## diamond-cubic Ge, vanadium interstitial, at the measured lattice, charge +1, spin 2, about Td symmetry, nucleus: Ge with 4 Ge at 2.45 to 2.51 Å and 1 V at 2.85 Å, 2.85 Å from the atom with the most spin, mean of 6 alike
HSE06 hybrid DFT results
remark: a mean over unlike nuclei or directions; the isotropic part lacks core polarization
⁷³Ge A-tensor principal component with the smallest absolute value: 0.80 MHz
germanium-73 hyperfine tensor eigenvalue with the middle absolute value: 1.32 MHz
principal ⁷³Ge HFCC of greatest magnitude: -1.56 MHz

## α-quartz GeO2, Y–Si defect pair (Y_{Ge}–Si_{Ge}), charge 0, spin 1/2, about C1 symmetry, nucleus: Ge with 4 O at 1.70 to 1.77 Å, 4.04 Å from the atom with the most spin
HSE06 hybrid DFT results
remark: a lower, rearranged state exists; the isotropic part lacks core polarization
⁷³Ge A-tensor principal component with the smallest absolute value: 1.07 MHz
germanium-73 hyperfine tensor eigenvalue with the middle absolute value: 1.26 MHz
principal ⁷³Ge HFCC of greatest magnitude: 1.33 MHz